First-principles data

wurtzite GaN (P6_3mc), antimony dopant on a nitrogen site (Sb_N), charge +1, spin 1/2, about C1 symmetry, nucleus: Ga with 3 N at 1.91 to 1.94 Å and 1 Sb at 2.42 Å, 2.42 Å from the atom with the most spin | r²SCAN on HSE06 geometries (remark: the isotropic part lacks core polarization; in a test radical the isotropic part was over 25% off the all-electron value) | isotropic hyperfine parameter a(⁶⁹Ga) -38.5 MHz | dipolar hyperfine coupling T(⁶⁹Ga) (A∥ = A_iso + 2T) 10.6 MHz